Computed values

Calculations on those unreacted O-H bonds that were held in place (4 per cell) around the step O-H* + Mo(NtBu)2(NMe2)2 → O-Mo(NtBu)2(NMe2)* + HNMe2 on α-cristobalite SiO$_2$(101) with a single-silanol density of 4.9 nm⁻² (A$_{cell}$ = 1.6 nm²) with finite-field PBEsol (remark: not checked against measurements; the product may have lower forms; each bond is taken as a local mode) yield a summed infrared intensity of their stretches (after the step, field normal to the surface) of 13 km/mol. With finite-field PBEsol, we obtain for those unreacted Ge-H bonds that were held in place (9 per cell) around the step GeH4(g) → GeH3* + H* (at two bonded surface atoms (bare Ge and bare Ge)) on otherwise H-terminated Ge(110) (A$_{cell}$ = 1.4 nm²) (remark: not checked against measurements; the product may have lower forms; each bond is taken as a local mode) a summed infrared intensity of their stretches (after the step, field normal to the surface) of 113 km/mol. With finite-field PBEsol, we obtain for those unreacted Si-H bonds that were held in place (8 per cell) around the step SiH2Cl* → SiH* + HCl(g) (at two bonded surface atoms (Si-SiH2Cl and Si-H)) on otherwise H-terminated Si(110) (A$_{cell}$ = 1.3 nm²) (remark: not checked against measurements; the product may have lower forms; each bond is taken as a local mode) a summed infrared intensity of their stretches (after the step, field normal to the surface) of 43 km/mol. Calculations on those unreacted O-H bonds that were held in place (13 per cell) around the step O-H* + MoOCl4 → O-MoOCl3* + HCl on surface-hydroxylated α-Al$_2$O$_3$(0001) with bridge-bonded OH at an areal density of 15.3 nm⁻² (A$_{cell}$ = 1.4 nm²) with finite-field PBEsol (remark: not checked against measurements; each bond is taken as a local mode) yield a summed infrared intensity of their stretches (before the step, field normal to the surface) of 76 km/mol.